PdPtAuCu2 (Cm) / r2SCAN / density of states within about 0.2 eV of the Fermi energy: 0.391 states/eV per atom
Zr3W3Ge2Si (P-62m) / PBEsol / density of states within about 0.2 eV of the Fermi energy: 0.980 states/eV per atom / Hill shear modulus: 90.95 GPa / aggregate Young's modulus Y (VRH): 235.9 GPa / C11: 310.0 GPa / C12: 139.5 GPa / C13: 149.3 GPa
SrMgZn2 (R3m) / optB86b-vdW / density of states within about 0.2 eV of the Fermi energy: 0.561 states/eV per atom / ⟨vF⟩: 5.897 10⁵ m/s
ScMn2Si2 (I4/mmm), on the lattice of ErMn2Si2 / MVS / density of states within about 0.2 eV of the Fermi energy: 0.712 states/eV per atom / spin polarization near the Fermi level: -4.28 % / maximum site-projected spin moment: 2.875 μ_B
Y2In2S (R-3m), under biaxial strain of +1% in the (0001) plane / LDA / density of states within about 0.2 eV of the Fermi energy: 0.649 states/eV per atom
InGa3PBi3 (Amm2) / r2SCAN+D4 / density of states within about 0.2 eV of the Fermi energy: 0.165 states/eV per atom
LaAu2Si2 (I4/mmm) / HSEsol / density of states within about 0.2 eV of the Fermi energy: 0.204 states/eV per atom
CaMgGa3 (I-4m2), at the lattice parameters of CaZnGa3 / HSE12 / density of states within about 0.2 eV of the Fermi energy: 0.180 states/eV per atom
NiTaF6 (Fm-3m) / vdW-DF-cx / density of states within about 0.2 eV of the Fermi energy: 1.542 states/eV per atom / spin polarization near the Fermi level: 4.32 % / maximum site-projected spin moment: 1.131 μ_B
Sr4ZnAl (P4/mmm), at the lattice parameters of Ca4ZnAl / SCAN (remark: doubtful) / density of states within about 0.2 eV of the Fermi energy: 0.540 states/eV per atom
MoGeSi (P-62m) / vdW-DF3-opt1 / density of states within about 0.2 eV of the Fermi energy: 0.645 states/eV per atom
HfSi (Cmcm) / r2SCAN+SOC / density of states within about 0.2 eV of the Fermi energy: 0.229 states/eV per atom
TiHfGaAl (Pmmm) / rMS-RPBEl / density of states within about 0.2 eV of the Fermi energy: 0.690 states/eV per atom / ⟨vF⟩: 4.589 10⁵ m/s
Y2AsSe (Pmmn) / r2SCAN / density of states within about 0.2 eV of the Fermi energy: 0.282 states/eV per atom / Hill shear modulus: 53.02 GPa / aggregate Young's modulus Y (VRH): 130.7 GPa / polycrystalline Poisson's ratio ν (Hill average): 0.232 / polycrystalline P-wave velocity: 5.184 km s⁻¹ / polycrystalline shear wave velocity: 3.061 km s⁻¹
Ru3GeSi2 (P4/mmm) / LDA (VWN) / density of states within about 0.2 eV of the Fermi energy: 0.154 states/eV per atom
TaNb2 (Cmcm) / HSE06 / density of states within about 0.2 eV of the Fermi energy: 1.172 states/eV per atom
Mg2Sc2Cu3Zn (P-4m2) / LDA / density of states within about 0.2 eV of the Fermi energy: 0.613 states/eV per atom
Zr2TiSe4Te2 (C2/m) / rev-vdW-DF2 / density of states within about 0.2 eV of the Fermi energy: 0.290 states/eV per atom
In2B3P2Sb3 (Imm2), at the lattice parameters of In2B3As2Sb3 / r2SCAN / density of states within about 0.2 eV of the Fermi energy: 0.180 states/eV per atom
LaNiCu2 (R3m) / HSE06 / density of states within about 0.2 eV of the Fermi energy: 0.400 states/eV per atom / ⟨vF⟩: 4.975 10⁵ m/s
InAl3N3As (R3m), +0.75% biaxial strain in the (0001) plane / HSE06 / density of states within about 0.2 eV of the Fermi energy: 0.077 states/eV per atom / energy difference ΔE with respect to the unstrained lattice: 1.428 meV per atom / half-trace of the in-plane stress tensor (compression negative): 1.996 GPa
Ta2Al3 (C2/m), at the lattice parameters of V2Al3 / HISS / density of states within about 0.2 eV of the Fermi energy: 0.255 states/eV per atom
Pt3S2Se4 (P-3m1) / rev-vdW-DF2 / density of states within about 0.2 eV of the Fermi energy: 0.219 states/eV per atom / Hill shear modulus: 34.86 GPa / aggregate Young's modulus Y (VRH): 85.34 GPa / C11: 182.6 GPa / C12: 57.34 GPa / C13: 32.12 GPa
TiRh3 (Pm-3m), +1.5% uniaxial strain along [001] / optB88-vdW / density of states within about 0.2 eV of the Fermi energy: 0.960 states/eV per atom / ⟨vF⟩: 3.955 10⁵ m/s / energy difference ΔE with respect to the unstrained lattice: 2.298 meV per atom / stress along the uniaxial loading direction (positive for tension): 3.638 GPa